Computed values

r2SCAN with HSE06 band edges run on ordered In0.5Al0.5P [P-4m2, tetragonal], substitutional Pt impurity at the Al site (PtAl) (remark: a charge may not be stable) finished: highest stable charge = 2 e
r2SCAN run on a-InGaZnO4 obtained at a quenching rate of 270 K ps⁻¹, In atom (bonded to 5 O and 1 H; to 6 O without the defect; 2.02 Å from the defect) at an O vacancy with one H 3.6 Å away (charge -1; as H on metal; the missing O was bonded to 2 In and 1 Ga; the metals nearest to the vacant site are Zn at 1.5 Å, In at 1.9 Å, Zn at 2.1 Å, Zn at 2.6 Å and Ga at 3.0 Å) (remark: such values missed their lab check, which had only other elements; a learned potential made the glass; metals trap two of the electrons, and in HSE06 such forms are almost never as stable as charge +1; includes a lasting rearrangement of the glass) finished: quadrupole coupling C_Q of ¹¹⁵In = 190 MHz, field-gradient asymmetry η = 0.71
r2SCAN+rVV10 run on AlAs(110), otherwise clean, reaction H* + H* → H2(g) (recombinative desorption) at two top atoms that face each other across a trough (Al-H and As-H), cell area 1.36 nm² (remark: its k-points omit Γ, so the gap may be too wide) finished: highest occupied level of the slab (before the step, relative to vacuum) = -5.69 eV, lowest unoccupied level of the slab (before the step, relative to vacuum) = -3.93 eV, highest occupied level of the slab (after the step, with any gaseous product gone, relative to vacuum) = -5.81 eV
r2SCAN run on Sn diffusion in bulk hcp Ru (remark: this method missed its lab check) finished: activation energy including any defect formation = 4.78 eV
DD-r2SCAN run on monoclinic hafnium oxide, substitutional N impurity at the O site paired with a substitutional Ta impurity at the Hf site (NO–TaHf), O sublattice position coordinated by 4 Hf atoms, mean separation 2.20 Å, total spin magnetization 0 μB (charge state 0), 1 μB (charge state -1) finished: transition level above valence band (0/-1) = 5.47 eV, transition level below conduction band (0/-1) = 1.11 eV
r2SCAN run on triniobium aluminide [Pm-3n, cubic], freestanding 0.49-nm-thick (111)-oriented thin film, 7 atomic planes, both outermost planes Al, [10-1] transport at 300 K (remark: not checked against measurements) finished: ballistic conductance per width = 2.70 G₀/nm, ballistic conductance per cross-sectional area = 0.429 ×10¹⁵ S/m², ratio to the bulk's ballistic conductance per area = 0.429, ratio to the bulk's conductivity (at the same constant relaxation time) = 0.390
RPBE//r2SCAN+rVV10 run on (0001) face of beta-Si3N4 carrying 6.0 OH and 6.0 NH groups per square nanometer, etch step (*N)2(*NH)Si(OH) + HF(g) + NH3(g) → (*N)2(*NH)SiF + H2O(g) + NH3(g) (HF replacing OH, with NH3 as the proton's relay), cell area 1.50 nm² (remark: r2SCAN+rVV10 missed its lab check on barriers; a higher saddle may lie on the way; a lower path may exist; the saddle covers only a later part of the step; the surface is metastable, as it has a lower form) finished: transition-state energy (relative to the separated reactants) = 0.74 eV
PBEsol on r2SCAN+rVV10 geometries run on short-circuited Al(111)/HfO2(001)/Al(111) capacitor with a polar Pca2_1 film, MFM stack with abrupt interfaces, single-domain FE of 8 cation layers, FCC aluminum strained to the FE lattice, P counted from nonpolar cubic fluorite (remark: the same calculation in r2SCAN+rVV10 missed its lab check; the electrode is strained by up to 7.3%; includes any change in the interface's bonding) finished: change in the electron barrier on polarization switching (pointing away from the electrode minus toward it) = -0.19 eV
rev-vdW-DF2 run on decomposition of adsorbed Al(CH3CH(CH2)CH3)Cl2 to surface-bound Al(CH3CH(CH2)CH3)Cl and one Cl adatom on the Al-terminated (100) surface of NiAl finished: Al-Cl distance in the transition state (breaking bond) = 3.31 Å, magnitude of the transition state's imaginary frequency (rigid slab) = 75 cm-1, net Bader charge on the adsorbate in the transition state = -1.51 e, zero-point correction to the forward barrier = -0.02 eV
RPBE ΔSCF on r2SCAN+rVV10 geometries run on bare Mo(110), C atom (in C14H20HfO; bonded to 3 C, and to Mo of the surface) of reacted Hf(MeCp)2Me(OMe) (rearranged), coverage 0.65 per nm² (remark: its lab check passed, but had no case like this; other products may be lower) finished: core-level C 1s binding energy (from the Fermi level, calibrated to one measured line) = 283.96 eV
r2SCAN+rVV10 on rescaled PBEsol geometries run on copper [Fm-3m, cubic], Zn impurity on the (111) surface, close-packed B step (triangular riser) of the non-reconstructed (332) vicinal face, 11.7 Å terrace width, Zn line density 1 per 7.6 Å of step (remark: this method missed its lab check; sensitive to the k-mesh) finished: binding energy to the step (from its best terrace site to its best step site, positive if it gathers at steps) = 0.08 eV, change in the step energy per length (on moving the Zn from the terrace to the step) = -10 meV/Å, log10 of the ratio of its best step site's occupancy to its best terrace site's (dilute Boltzmann estimate at 25 °C) = 1.3, log10 of the ratio of its best step site's occupancy to its best terrace site's (dilute Boltzmann estimate at 200 °C) = 0.8, log10 of the ratio of its best step site's occupancy to its best terrace site's (dilute Boltzmann estimate at 400 °C) = 0.6
HSE06 on r2SCAN geometries run on Cl_O-doped rutile-type GeO2 (P42/mnm) at 3.12% O-site occupancy (2.2×10^21 cm^-3), periodic dopants in charge state q = 0, undoped lattice parameters from r2SCAN, w/o SOC (remark: this method missed its lab check) finished: calculated change in the band gap (undoped host with as many electrons in jellium) = -0.178 eV, rise of the absorption edge (undoped host with as many electrons in jellium) = 1.782 eV, optical effective mass (undoped host with as many electrons in jellium) = 0.510 m_e, unscreened plasma energy (undoped host with as many electrons in jellium) = 2.46 eV
transition-state theory on rev-vdW-DF2//r2SCAN+rVV10 run on bare anatase TiO2(001), etch step *TiF3 + HF(g) → *TiF3-F + H (on 1 OH) (HF splitting its H-F bond; once the site has reacted with 3 HF), 1.28 nm² supercell (remark: not checked against measurements; the surface is metastable, as it has a lower form) finished: log10 of the rate of crossing the barrier in s⁻¹ (from the gas at 1 Torr, per free site, 600 °C) = 4.1, log10 of the rate constant of crossing the barrier in s⁻¹ (from the adsorbed state, 25 °C) = 9.4, log10 of the rate constant of crossing the barrier in s⁻¹ (from the adsorbed state, 250 °C) = 10.7, log10 of the rate constant of crossing the barrier in s⁻¹ (from the adsorbed state, 600 °C) = 11.4
r2SCAN with HSE06 band edges run on ordered Ga0.25Al0.75P [P-43m, cubic], substitutional Sn impurity at the Ga site (SnGa), ordered alloy, at the chemical-potential limit that minimizes the defect formation energy, μ_Sn = 0 eV and μ_Ga = -0.94 eV referenced to the elements (remark: not checked against measurements) finished: formation energy with Fermi level at valence band top (charge +1) = -1.09 eV, formation energy with Fermi level at valence band top (charge -1) = 3.77 eV, formation energy with Fermi level in mid gap = 0.06 eV
optB86b-vdW on r2SCAN geometries run on titanium nitride [Fm-3m, cubic], vacancy-assisted Ir migration, occupying the N lattice site, associated with a missing N atom (remark: the same calculation in r2SCAN missed its lab check) finished: activation energy of diffusion at a fixed vacancy concentration = 3.11 eV
r2SCAN+rVV10 run on SiH2(NEt2)2 adsorbed on bare GaN(10-10), coverage 0.55 per nm², intact (remark: partly dissociated, with a bond stretched by over 18%) finished: deformation energy of the surface = 0.96 eV, deformation energy of the adsorbate = 4.70 eV, interaction energy of the deformed adsorbate and surface = -9.50 eV, nonlocal dispersion term of the adsorption energy = -0.89 eV
harmonic transition-state theory on rev-vdW-DF2 run on reaction Mo(Cp)* + H* → Mo* + CpH* on Mo/N-terminated β-Mo2N(001) (remark: this method missed its lab check on barriers; only an estimate, as no saddle converged) finished: log10 of the backward rate constant in s⁻¹ (300 °C, per site at unit coverages) = 5.6
PBEsol ΔSCF on r2SCAN+rVV10 geometries run on hydroxylated α-cristobalite SiO2(101) (single silanols, 4.9 OH/nm²), O atom (in C9H17N2O3Zr; bonded to C and O; accepting an H bond from O; one of 2 alike) of the adsorbed product of the step O-Zr(C5H5)(NMe2)2* + O3 → O-Zr(NMe2)2(C5H5O3)* (earlier: ZrCp(NMe2)3 binds at O-H and loses NMe2 as HNMe2), coverage = 0.61/nm2 (remark: not checked against measurements; the product may have lower forms; less sure, as electrons probably drifted into a level that the hole pulls down) finished: core-level O 1s binding-energy shift (relative to O bonded to O in gaseous O3) = -2.46 eV
r2SCAN run on amorphous In-Ga-Zn oxide (In:Ga:Zn = 3:2:1), In atom (bonded to 6 O; 2.76 Å from the defect) at interstitial H (charge -1; as a hydroxyl; nearest metals Ga at 2.4 Å, In at 2.8 Å, Zn at 2.9 Å, Zn at 3.0 Å and Ga at 3.6 Å) (remark: not checked against measurements; a learned potential made the glass; it may ionize in a larger cell; metals trap two of the electrons, and in HSE06 such forms are almost never as stable as charge +1; includes a lasting rearrangement of the glass; without the cell's charged background, about 0.2 eV higher per unit of positive charge; with the core hole its sign may differ) finished: initial-state In 1s binding-energy shift (relative to its element's mean in the defect-free film) = 0.08 eV, initial-state In 1s binding-energy shift (relative to the same atom without the defect) = 0.27 eV
HSE06 run on carbon [Fd-3m, cubic], Pd substitutional (PdC), total spin moment of 2 μB in the 0 charge state and 3 μB in the -1 charge state (remark: the spin is unsure) finished: mass-weighted displacement ΔQ between the charge states (0/-1) = 1.07 amu^½ Å, largest displacement of an atom between the charge states (0/-1) = 0.11 Å
rev-vdW-DF2//r2SCAN+rVV10 run on fluorinated β-Ga2O3 (010) surface with an F coverage of 11.6 nm⁻², ligand transfer F* + TiBr4 → Br* + TiFBr3, which hands Br to a top Ga atom (originally bonded to 3 F and 2 O), 1.37 nm² supercell (remark: r2SCAN+rVV10 missed its lab check on barriers; a higher saddle may lie on the way; the surface is metastable, as it has a lower form) finished: activation barrier (from the adsorbed state) = 0.51 eV, transition-state energy (relative to the separated reactants) = -0.71 eV, reverse barrier (from the adsorbed products) = 0.35 eV
HSE06-D3(BJ)//r2SCAN+rVV10 run on otherwise H-passivated Ge(001)-2×1 surface, reaction Si2H6(g) → SiH3* + SiH3* (dissociative adsorption; SiH3 goes to the Ge atom and SiH3 to the B atom) at the two atoms of one dimer (bare Ge and bare B), 2.56 nm² supercell (remark: not checked against measurements; its electronic state is in doubt) finished: reaction energy (from the separated reactants to the product) = -1.89 eV
r2SCAN ΔSCF on r2SCAN+rVV10 geometries run on Ge(100)-(2×1):H,OH with one of each on every dimer and all OH along the same edge of the row, Zn atom (in C2H5Zn; bonded to C, and to 2 O of the surface) of the adsorbed product of the step O-H* + ZnEt2 → O-ZnEt* + C2H6, coverage = 0.78/nm2 (remark: its lab check passed, but had no case like this; its calibration, in a metal, may not carry over; the product may have lower forms) finished: core-level Zn 2p3/2 binding energy (from the vacuum level of the adsorbate-free surface, calibrated to one measured line) = 1026.63 eV
HSE06 ΔSCF on r2SCAN geometries run on aluminum nitride, substitutional Si impurity at the Al site paired with a substitutional Y impurity at the Al site (SiAl–YAl), charge -1, atom: Si with 4 N at 1.80 to 2.26 Å and 1 Al at 2.57 Å, part of the defect (remark: such values missed their lab check; the frozen core may make Si's shifts 10 to 20% too large) finished: core-level Si 2p binding-energy shift (relative to Si on Al's site at charge +1) = -2.65 eV